Formula; Symmetry; Theory; Remark; Result
Zr4Sr3BaO12; Pm, monoclinic; r2SCAN meta-GGA; signs depend on the cell's orientation; "piezoelectric polarisation per unit strain, e11 -0.29 C m⁻²; piezoelectric polarisation per unit strain, e12 0.15 C m⁻²; piezoelectric polarisation per unit strain, e13 -0.06 C m⁻²; piezoelectric polarisation per unit strain, e15 -0.06 C m⁻²; piezoelectric polarisation per unit strain, e24 0.04 C m⁻²; piezoelectric polarisation per unit strain, e26 -0.01 C m⁻²"
MnNa2GeO4; Pc, monoclinic; r2SCAN+U and HSE06; signs depend on the cell's orientation; "piezoelectric polarisation per unit strain, e31 -0.02 C m⁻²; piezoelectric polarisation per unit strain, e32 0.01 C m⁻²; piezoelectric polarisation per unit strain, e33 0.01 C m⁻²; piezoelectric polarisation per unit strain, e35 0.29 C m⁻²"
GaAg2BSe4; I-4, tetragonal; r2SCAN meta-GGA; signs depend on the cell's orientation; "piezoelectric polarisation per unit strain, e14 0.46 C m⁻²; piezoelectric polarisation per unit strain, e15 -0.03 C m⁻²; piezoelectric polarisation per unit strain, e31 -0.08 C m⁻²; piezoelectric polarisation per unit strain, e36 -0.07 C m⁻²"
NiCr3P4O16; Pm, monoclinic; r2SCAN+U and HSE06; signs depend on the cell's orientation; "piezoelectric polarisation per unit strain, e31 0.06 C m⁻²; piezoelectric polarisation per unit strain, e32 -0.03 C m⁻²; piezoelectric polarisation per unit strain, e33 -0.05 C m⁻²; piezoelectric polarisation per unit strain, e35 0.16 C m⁻²"
cubic GeV4S8; -; r2SCAN+U and PBEsol+U; signs depend on the cell's orientation; "piezoelectric polarisation per unit strain, e34 0.04 C m⁻²; piezoelectric polarisation per unit strain, e36 -0.16 C m⁻²"
Sr2ZnBiSb; Cmc21; r2SCAN+rVV10 and r2SCAN; signs depend on the cell's orientation; "piezoelectric polarisation per unit strain, e15 -0.07 C m⁻²; piezoelectric polarisation per unit strain, e24 -0.22 C m⁻²; piezoelectric polarisation per unit strain, e31 -0.22 C m⁻²; piezoelectric polarisation per unit strain, e32 -0.59 C m⁻²; piezoelectric polarisation per unit strain, e33 1.08 C m⁻²"
Zn2Si2SbAs3; C2; r2SCAN meta-GGA; signs depend on the cell's orientation; "piezoelectric polarisation per unit strain, e14 0.13 C m⁻²; piezoelectric polarisation per unit strain, e16 -0.10 C m⁻²; piezoelectric polarisation per unit strain, e21 -0.04 C m⁻²; piezoelectric polarisation per unit strain, e22 -0.01 C m⁻²; piezoelectric polarisation per unit strain, e23 0.06 C m⁻²; piezoelectric polarisation per unit strain, e25 0.05 C m⁻²"
TiCaSi2O7; C2, monoclinic; r2SCAN meta-GGA; signs depend on the cell's orientation; "piezoelectric polarisation per unit strain, e14 2.03 C m⁻²; piezoelectric polarisation per unit strain, e16 0.84 C m⁻²; piezoelectric polarisation per unit strain, e21 -0.22 C m⁻²; piezoelectric polarisation per unit strain, e22 -0.28 C m⁻²; piezoelectric polarisation per unit strain, e23 -0.65 C m⁻²; piezoelectric polarisation per unit strain, e25 0.01 C m⁻²"